Calculations on the reaction H2O(g) → OH* + H* (dissociative adsorption) at facing atoms of two dimer rows (bare Si and bare Si) on clean Si(001)-(2×1) surface (in-plane supercell area of 2.36 nm²) with r²SCAN+rVV10 (remark: a state with two lone dangling bonds may have a lower, spin-polarized form) yield a d_O–Si (newly formed bond, final state) of 1.65 angstrom and a d_H–Si (newly formed bond, final state) of 1.49 angstrom.